Computed values

At the DFT (r2SCAN) level, O3ThZn (Pnma) shows a formation energy from the elements of -3.0 eV/atom.
At the r²SCAN+U level, CrF5Sc (C2/c) shows a volume of 15 Å³ per atom.
At the r²SCAN+rVV10 level, As3Co2Ta (P-6m2) (no spin) shows a formation energy from the elements of -0.3 eV/atom.
At the r²SCAN+rVV10 level, GaGe2As (I-42d) shows a volume of 23 Å³ per atom.
At the DFT (r2SCAN) level, Cu6PdPt3 (P21/m) shows an incompressibility of 195 GPa.
At the hybrid DFT (HSE06) level, ScAl3C3 (Pbca) shows a calculated smallest valence-to-conduction band separation at the same k-point of 0.78 eV.
At the evGW0 from r²SCAN level, LiN2OYZr (R3m) shows a minimum vertical QP gap in eigenvalue-only self-consistent GW with fixed W (evGW0) of 4.06 eV.
According to DFT (r2SCAN), GaMn4Rh2Si (P-4m2) has an incompressibility of 141 GPa.
At the DFT (r2SCAN) level, Fe2Lu3Si3 (Cmcm) shows a volume of 17 Å³ per atom.
At the r²SCAN+rVV10 level, Au2O3Sn2 (Pm) shows a volume of 15 Å³ per atom.
According to AFQMC on cohesion (against r²SCAN), S4SrY2 (C2/m) has a change in cohesive energy on going from DFT to auxiliary-field QMC of 0.10 eV/atom.
According to DFT (r2SCAN), Gd3O12Sc5 (Ia-3d) has a G of 65 GPa and a Young's modulus of elasticity of 171 GPa.
At the r²SCAN+U level, NaCuNi3O8 (P63/mmc) shows a G of 39 GPa and a Young's modulus of elasticity of 99 GPa.
At the r²SCAN+U level, CuFeSc2O6 (C2/m) shows a formation energy from the elements of -2.6 eV/atom.
At the DFT (r2SCAN) level, GeTi6 (P-6m2) shows a magnetization M of 0.0 μB/atom.
At the DFT (r2SCAN) level, BRe3Si2Zr3 (P-62m) shows an incompressibility of 221 GPa.
At the DFT (r2SCAN) level, AsInN4Zn2 (I-4) shows a magnetization M of 0.0 μB/atom.
At the DD-r²SCANH with spin-orbit coupling level, BaS2 (I4/mcm) shows an energy by which the lowest direct gap exceeds the band gap with the DD-r2SCANH functional of 0.34 eV.
At the r²SCAN+rVV10 level, HgNbSe3 (P1) (remark: the magnetic order is undecided) shows a largest atomic magnetic moment of 0.55 Bohr magnetons, a spontaneous magnetization of 0.08 T, an unsigned degree of spin polarisation at EF of 40 % and an energy gain of the FM state over the most stable alternative spin configuration of 0.0 meV per magnetic atom.
According to r²SCAN+rVV10, GaCrGeS5 (P1) has a volume of 21 Å³ per atom.
According to DFT (r2SCAN), Mg2O7Ta2 (P-1) (no spin) has a ρ_calc of 6.99 g/cm^3 and an atomisation energy per atom of 6.63 eV/atom.
At the DFT (r2SCAN) level, BiGaZr5 (Pnma) shows a volume of 23 Å³ per atom.
At the r²SCAN+rVV10 level, Rh2SeSi2 (P21) shows a volume of 16 Å³ per atom.
According to r²SCAN+rVV10, Cr4Se12Zr3 (P3) has a volume of 23 Å³ per atom.
At the DFT (r2SCAN) level, FePd2Pt (P4/mmm) shows a G of 75 GPa and a Young's modulus of elasticity of 201 GPa.
According to DFT (r2SCAN), Ge3MgMn4 (P4mm) has a volume of 16 Å³ per atom.
According to r²SCAN+U, LiMn2Ti2VO8 (P43212) has a calculated smallest valence-to-conduction band separation at the same k-point of 1.53 eV.
At the DFT (r2SCAN) level, Be16Ge3Ir4Pt (P-43m) shows a magnetization M of 0.0 μB/atom.
At the DFT (r2SCAN) level, Ga4O3 (P1) shows a volume of 15 Å³ per atom.
According to G0W0 with the Bethe-Salpeter equation (from r²SCAN), Zn7Be5Si6O24 (P1) has a calculated optical energy gap from BSE on top of G0W0 of 6.31 eV, a lowest direct exciton energy (G0W0+BSE) of 6.31 eV and a calculated binding energy of the exciton associated with the optical gap of 0.69 eV.
At the r²SCAN+rVV10 level, silicon disulfide (Pna21) (no spin) shows a ρ_calc of 2.38 g/cm^3 and an atomisation energy per atom of 4.38 eV/atom. Measurements on SiS2 (Ibam) find a density of 2020 kg/m³, or 2.02 g/cm³ (298 K) and a cohesive energy of 4.21 eV per atom (heats of formation).
According to DFT (r2SCAN), CuF6Sr (P-1) has a magnetization M of 0.0 μB/atom.